First-principles data

In-Ga-Zn oxide (amorphous, 4:2:3 metal atomic ratio), O atom (bonded to 1 In and 2 Ga; 3.86 Å from the defect) at interstitial H (charge +1; as a hydroxyl; nearest metals In at 2.6 Å, In at 2.7 Å, Zn at 2.9 Å, In at 3.2 Å and In at 3.3 Å) by HSE06 on r2SCAN geometries (remark: such values missed their lab check; a learned potential made the glass) => ¹⁷O QCC (C_Q) 3.74 MHz
amorphous-phase Si3N4, reaction Si-N + NH3 → Si-NH2 + H-N of one molecule with one Si-N bond, at one 1.8 Å bond picked for a low transition state, with the attacked Si bonded to 4 N, and the leaving N to 3 Si at angles of 114° and 115° to the bond, before the molecule comes by r2SCAN+rVV10 (remark: a learned potential made the glass) => Bader charge on the attacked Si atom 3.08 e, q_Bader(leaving N) -2.29 e
gaseous Pt(acac)2, name: bis(acetylacetonato)platinum by ωB97M-V//ωB97X-D3(BJ) => C(2p) character of the attached electron's orbital at the anion's equilibrium geometry 60 %, O(2p) character of the attached electron's orbital at the anion's equilibrium geometry 24 %, H(1s) character of the attached electron's orbital at the anion's equilibrium geometry 9 %, added-electron orbital character not attributable to occupied free-atom shells (geometry-optimized anion) 5 %, r_rms (added-electron orbital, anion at its optimized geometry) 2.1 Å
gas-phase dissociative ionization e⁻ + V(OMe)3 → V(OMe)2⁺ + OCH3 + 2 e⁻ by PBE0-D3(BJ)//ωB97X-D3(BJ) (remark: not checked against measurements) => thermochemical onset at 0 K 10.34 eV